Computed values

[r2SCAN+rVV10] BeZnTe2 (space group No. 122), (110) slab, Te-terminated, with ZnBe beneath: calculated surface electronic gap = 2.17 eV
[r2SCAN] Cd2Si2AsP3 (space group No. 5), (001) slab, terminated by a half layer of As, with Cd beneath: calculated surface electronic gap = 1.12 eV
[r2SCAN+rVV10] CeK3P2S8 (space group No. 14), (010) slab, K-terminated, with K and S beneath: calculated surface electronic gap = 0.93 eV
[r2SCAN] Pr3NS3 (space group Pnma), (001) surface, ending in S over S, Pr, Pr, Pr, NS, NS, Pr, Pr, Pr, S, S, S, S and 2 Pr (remark: 4f levels left out): calculated surface electronic gap = 1.37 eV
[r2SCAN+U] NiMnSe2O8 (space group No. 164), (0001) slab, O-terminated, with a half layer of Mn and Se beneath: calculated surface electronic gap = 3.00 eV
[r2SCAN] InAuTi (space group No. 216), (100) slab, terminated by a half layer of Au, with TiIn beneath: calculated surface electronic gap = 0.00 eV
[r2SCAN+rVV10] Ba5TeSe4 (space group No. 71), (010) slab, Ba5TeSe4-terminated, with Ba5TeSe4 beneath: calculated surface electronic gap = 1.87 eV
[r2SCAN+U] CoBiSeO6 (space group No. 163), (10-10) slab, terminated by a half layer of Bi2O4, with CoSe beneath: calculated surface electronic gap = 2.04 eV
[r2SCAN] chalcopyrite CdSiAs2, (001) slab, terminated by a half layer of As, with CdSi beneath: calculated surface electronic gap = 0.97 eV
[r2SCAN+U] VTaO4 (space group No. 12), (010) slab, VTaO4-terminated, with VTaO4 beneath: calculated surface electronic gap = 1.47 eV
[r2SCAN] IrYO4 (space group No. 14), (100) slab, O-terminated, with Y, O and IrO beneath: calculated surface electronic gap = 0.18 eV
[r2SCAN] LaMgB3O7 (space group Cmme), (221) surface, ending in half a plane of O over B: calculated surface electronic gap = 4.12 eV